Simulation summary

- La3Pt2Ge4 (space group C2/m): MS2 calculated band gap 0.0 eV
- CdZn2SSe2 (space group Cm): DFT (PBEsol) calculated band gap 1.0 eV
- LiN3 (lithium azide) (space group R-3m), (11-20) face, 4.9 Å thick layer: hybrid DFT (HSE06) calculated band gap 5.0 eV
- (10-10)-oriented CaMgCu surface (space group P-62m), 6.5 Å thick layer: hybrid DFT (HSE06) calculated band gap 0.0 eV
- (1 1 0)-oriented Hf3Ru2Ni surface (space group P4/mmm), 9.0 Å thick layer: hybrid DFT (HSE06) calculated band gap 0.0 eV
- V3PtN (space group C2/m), (100) surface, 4.4 Å film: HSE03 calculated band gap 0.0 eV
- TlInSe, (100)-oriented film, roughly 11 angstroms thick, using the ordered phase's crystallographic axes: DFT (LDA) calculated band gap 0.0 eV
- (1 0 0)-oriented HfTi2Al2 surface (space group P4/mbm), 14.7 Å thick layer: DFT (r2SCAN) calculated band gap 0.0 eV